Simulation summary

crystal & system & theory & remark & result \\
\hline
wurtzite CoO(0001) with 5.7 bridging OH per nm² (a model of cobalt's native oxide) & reaction Ru(EtCp)2 → C14H17Ru* + H* (by C-H scission, and then H2O leaves to the gas; Ru(EtCp)2 = bis(ethylcyclopentadienyl)ruthenium) at a full inhibitor layer of 3-hexyne (bound by hexyne + H* → C6H11*; 2.8 per nm²), less one molecule per cell,, 1.40 nm² cell, gas at 10 Pa & transition-state theory on HSE06-D3(BJ)//r2SCAN+rVV10 & not checked against measurements; with estimated vibrations & Arrhenius activation energy for reaction from the adsorbed state (250 °C) 1.38 eV; log10 k_fwd (k_fwd in s⁻¹, adsorbed reactant) at 250 °C -1.2; base-10 logarithm of the reverse rate coefficient in s⁻¹ at 250 °C 10.3; Arrhenius activation energy for desorption of the gaseous product at 250 °C 0.85 eV; log10(k_des/s⁻¹) of the gaseous product at 250 °C 9.0; log10 of the probability of reaction per gas-surface collision at 250 °C -13.0 \\
bare Ru(0001) & reaction RuO4 → RuO3* + O* at a full inhibitor layer of octylphosphonic acid (bound by OctPO3H2 → PC8H18O3* + ½ H2; 5.7 per nm²), less one molecule per cell,, 1.57 nm² cell, gas at 10 Pa & transition-state theory on optB88-vdW//r2SCAN+rVV10 & not checked against measurements; a structure isn't fully relaxed; from a constrained structure, not a true saddle; other bonds change too; the adsorbed precursor is ionized, so this holds only at about one per cell; the reference layer relaxed to a lower form; the top may be a constrained point on the way into the layer; with estimated vibrations & Arrhenius activation energy for reaction from the adsorbed state (250 °C) 0.48 eV; log10 k_fwd (k_fwd in s⁻¹, adsorbed reactant) at 250 °C 7.4 \\
clean (111) surface of iridium & reaction Hf(NMe2)4 → C8H23HfN4* + H* (by C-H scission; Hf(NMe2)4 = tetrakis(dimethylamido)hafnium) at a full inhibitor layer of (dimethylamino)trimethylsilane (bound by SiMe3(NMe2) → SiC5H14N* + ½ H2; 1.9 per nm²), cell footprint 1.59 nm², gas pressure set to 10 Pa & transition-state theory on optB88-vdW//r2SCAN+rVV10 & not checked against measurements; with estimated vibrations & Arrhenius activation energy for reaction from the adsorbed state (250 °C) 1.19 eV; log10 k_fwd (k_fwd in s⁻¹, adsorbed reactant) at 250 °C -3.7; base-10 logarithm of the reverse rate coefficient in s⁻¹ at 250 °C 9.0; log10 of the probability of reaction per gas-surface collision at 250 °C -14.1 \\
clean (111) surface of platinum & reaction C6H9* + H2O → hexyne + OH* at a full inhibitor layer of 3-hexyne (bound by hexyne → C6H9* + ½ H2; 3.0 per nm²), cell footprint 1.67 nm², gas pressure set to 10 Pa & transition-state theory on r2SCAN+rVV10 & this method missed its lab check on layers' densities and losses & Arrhenius activation energy for reaction from the adsorbed state (250 °C) 1.59 eV; log10 of the prefactor of the reaction from the adsorbed state in s⁻¹ at 250 °C 10.1; log10 k_fwd (k_fwd in s⁻¹, adsorbed reactant) at 250 °C -5.2; base-10 logarithm of the reverse rate coefficient in s⁻¹ at 250 °C 3.9; Arrhenius activation energy for desorption of the gaseous product at 250 °C 2.08 eV; log10 of the product desorption prefactor in s⁻¹ (250 °C) 20.8 \\
bare W(110) & reaction [C6H5N]H* + Hf(NEtMe)4 → [C6H5N]Hf(NEtMe)3* + HNEtMe (Hf(NEtMe)4 = tetrakis(ethylmethylamido)hafnium) at a full inhibitor layer of aniline (bound by aniline → C6H6N* + ½ H2; 2.7 per nm²), 1.48 nm² cell, gas at 10 Pa & transition-state theory on rev-vdW-DF2//r2SCAN+rVV10 & not checked against measurements; with estimated vibrations & Arrhenius activation energy for reaction from the adsorbed state (250 °C) 0.64 eV; log10 k_fwd (k_fwd in s⁻¹, adsorbed reactant) at 250 °C 3.2; base-10 logarithm of the reverse rate coefficient in s⁻¹ at 250 °C 12.1; log10 of the probability of reaction per gas-surface collision at 250 °C -9.9 \\
amorphous Al2O3 with 7.2×10¹⁴ OH/cm² & reaction O-H* + Ru(dmpd)2 → O-Ru(dmpd)* + Hdmpd (Ru(dmpd)2 = bis(2,4-dimethylpentadienyl)ruthenium), cell footprint 2.22 nm², gas pressure set to 10 Pa & transition-state theory on HSE06-D3(BJ)//r2SCAN+rVV10 & r2SCAN+rVV10 missed its lab check on sticking probabilities; a lower path may exist; one patch of a glass that a learned potential made; the saddle may be that of another motion; the slab has a lower form & Arrhenius activation energy for reaction from the adsorbed state (250 °C) 1.44 eV; log10 k_fwd (k_fwd in s⁻¹, adsorbed reactant) at 250 °C -1.9; base-10 logarithm of the reverse rate coefficient in s⁻¹ at 250 °C 8.7; log10 of the probability of reaction per gas-surface collision at 250 °C -8.5 \\
amorphous HfO2 with 6.7 OH per nm² & reaction Mo(cht)(CO)3 → Mo(cht)(CO)2* + CO (Mo(cht)(CO)3 = tricarbonyl(cycloheptatriene)molybdenum), 1.19 nm² cell, gas at 10 Pa & transition-state theory on ωB97M-V//r2SCAN+rVV10 & r2SCAN+rVV10 missed its lab check on sticking probabilities; one patch of a glass that a learned potential made; the saddle may be that of another motion & Arrhenius activation energy for reaction from the adsorbed state (250 °C) 1.45 eV; log10 k_fwd (k_fwd in s⁻¹, adsorbed reactant) at 250 °C -1.9; base-10 logarithm of the reverse rate coefficient in s⁻¹ at 250 °C 4.9; log10 of the probability of reaction per gas-surface collision at 250 °C -9.2 \\
TiN (100), bare & reaction Si2Cl6 → SiCl3* + SiCl3*, cell footprint 1.16 nm², gas pressure set to 10 Pa & transition-state theory on rev-vdW-DF2//r2SCAN+rVV10 & this method missed its lab check on sticking probabilities; the adsorbed molecule has a nearly broken bond & Arrhenius activation energy for reaction from the adsorbed state (250 °C) 0.54 eV \\
amorphous Ta2O5 with 4.7×10¹⁴ OH/cm² & reaction O-H* + MoCl5 → O-MoCl4* + HCl at a full inhibitor layer of trimethoxy(propyl)silane (bound by Si(nPr)(OMe)3 + H* → SiC5H13O2* + CH4O; 1.6 per nm²), cell footprint 1.27 nm², gas pressure set to 10 Pa & transition-state theory on optB88-vdW//r2SCAN+rVV10 & not checked against measurements; one patch of a glass that a learned potential made; the slab has a lower form; with estimated vibrations & Arrhenius activation energy for reaction from the adsorbed state (400 °C) 1.25 eV; log10 k_fwd (k_fwd in s⁻¹, adsorbed reactant) at 400 °C 3.9; log10 of the probability of reaction per gas-surface collision at 400 °C -4.3 \\
amorphous SiO2 with 4.1×10¹⁴ OH/cm² & reaction C2F3O2* + H2 → CF3COOH + H* at a full inhibitor layer of CF3COOH (bound by CF3COOH + OH* → C2O2F3* + H2O; 3.4 per nm²), cell footprint 1.45 nm², gas pressure set to 10 Pa & transition-state theory on rev-vdW-DF2//r2SCAN+rVV10 & r2SCAN+rVV10 missed its lab check on layers' densities and losses; one patch of a glass that a learned potential made; the slab has a lower form & Arrhenius activation energy for reaction from the adsorbed state (250 °C) 1.81 eV; log10 k_fwd (k_fwd in s⁻¹, adsorbed reactant) at 250 °C -7.9; base-10 logarithm of the reverse rate coefficient in s⁻¹ at 250 °C 1.3; log10 of the probability of reaction per gas-surface collision at 250 °C -20.4 \\
Si0.5Ge0.5(100), with OH on each dimer's Si and H on its Ge, on alternate sides of the row & reaction O-H* + Hf(NMe2)4 → O-Hf(NMe2)3* + HNMe2 (Hf(NMe2)4 = tetrakis(dimethylamido)hafnium) at a full inhibitor layer of (dimethylamino)trimethylsilane (bound by SiMe3(NMe2) + H* → SiC3H9* + C2H7N; 3.3 per nm²), less one molecule per cell,, 1.22 nm² cell, gas at 10 Pa & transition-state theory on r2SCAN+rVV10 & not checked against measurements; from a constrained structure, not a true saddle; one random arrangement of the alloy; with estimated vibrations & Arrhenius activation energy for reaction from the adsorbed state (250 °C) 0.23 eV; log10 of the prefactor of the reaction from the adsorbed state in s⁻¹ at 250 °C 8.8; log10 k_fwd (k_fwd in s⁻¹, adsorbed reactant) at 250 °C 6.6; base-10 logarithm of the reverse rate coefficient in s⁻¹ at 250 °C 5.3; log10 of the probability of reaction per gas-surface collision at 250 °C -6.0 \\
clean (111) surface of copper & reaction C3H7O* + H2 → iPrOH + H* at a full inhibitor layer of isopropanol (bound by iPrOH → C3H7O* + ½ H2; 3.4 per nm²), cell footprint 1.48 nm², gas pressure set to 10 Pa & transition-state theory on rev-vdW-DF2//r2SCAN+rVV10 & r2SCAN+rVV10 missed its lab check on layers' densities and losses & Arrhenius activation energy for reaction from the adsorbed state (250 °C) 0.49 eV; log10 k_fwd (k_fwd in s⁻¹, adsorbed reactant) at 250 °C 6.4; base-10 logarithm of the reverse rate coefficient in s⁻¹ at 250 °C 5.9; Arrhenius activation energy for desorption of the gaseous product at 250 °C 0.38 eV; log10(k_des/s⁻¹) of the gaseous product at 250 °C 12.4; log10 of the probability of reaction per gas-surface collision at 250 °C -7.2 \\
β-Si3N4(0001) with mixed OH/NH termination (6.0 and 6.0 groups per nm², respectively) & reaction O-H* + Si(nPr)(OMe)3 → O-Si(nPr)(OMe)2* + MeOH (Si(nPr)(OMe)3 = trimethoxy(propyl)silane), cell footprint 1.50 nm², gas pressure set to 10 Pa & transition-state theory on ωB97M-V//r2SCAN+rVV10 & r2SCAN+rVV10 missed its lab check on sticking probabilities; a lower path may exist; the slab has a lower form & Arrhenius activation energy for reaction from the adsorbed state (250 °C) 1.18 eV; log10 k_fwd (k_fwd in s⁻¹, adsorbed reactant) at 250 °C 0.3; base-10 logarithm of the reverse rate coefficient in s⁻¹ at 250 °C 1.5; log10 of the probability of reaction per gas-surface collision at 250 °C -9.3 \\
bare Co(0001) & reaction Ru(acac)3 → C15H20O6Ru* + H* (by C-H scission; Ru(acac)3 = tris(acetylacetonato)ruthenium), 1.47 nm² cell, gas at 10 Pa & transition-state theory on rev-vdW-DF2//r2SCAN+rVV10 & this method missed its lab check on sticking probabilities; a higher saddle may lie on the way; crowded by its periodic images; the adsorbed molecule has a nearly broken bond; with estimated vibrations & Arrhenius activation energy for reaction from the adsorbed state (250 °C) 0.87 eV; log10 k_fwd (k_fwd in s⁻¹, adsorbed reactant) at 250 °C 3.2 \\
hydroxylated (0001) face of hexagonal La2O3 at an areal OH density of 10.0 nm⁻² & reaction [C4H9S]* + MoO2Cl2 → Cl* + [C4H9S]MoO2Cl at a full inhibitor layer of butanethiol (bound by BuSH + OH* → C4H9S* + H2O; 5.8 per nm²), cell footprint 1.20 nm², gas pressure set to 10 Pa & transition-state theory on r2SCAN+rVV10 & not checked against measurements; from a constrained structure, not a true saddle; the constraint may raise the top; the slab has a lower form; the surface has many forms, and lower ones may exist; with estimated vibrations & Arrhenius activation energy for reaction from the adsorbed state (400 °C) 1.17 eV; log10 of the prefactor of the reaction from the adsorbed state in s⁻¹ at 400 °C 11.3; log10 k_fwd (k_fwd in s⁻¹, adsorbed reactant) at 400 °C 2.5; log10 of the probability of reaction per gas-surface collision at 400 °C -12.6 \\
amorphous MoO3 with 4.1 OH per nm² (a model of molybdenum's native oxide) & reaction [C4H9O3P]H* + MoCl5 → [C4H9O3P]MoCl4* + HCl at a full inhibitor layer of butylphosphonic acid (bound by BuPO3H2 + OH* → PC4H10O3* + H2O; 3.4 per nm²), 1.46 nm² cell, gas at 10 Pa & transition-state theory on optB88-vdW//r2SCAN+rVV10 & not checked against measurements; from a constrained structure, not a true saddle; one patch of a glass that a learned potential made; the products lie above the transition state; with estimated vibrations & Arrhenius activation energy for reaction from the adsorbed state (400 °C) 0.70 eV; log10 k_fwd (k_fwd in s⁻¹, adsorbed reactant) at 400 °C 7.9; log10 of the probability of reaction per gas-surface collision at 400 °C -2.7 \\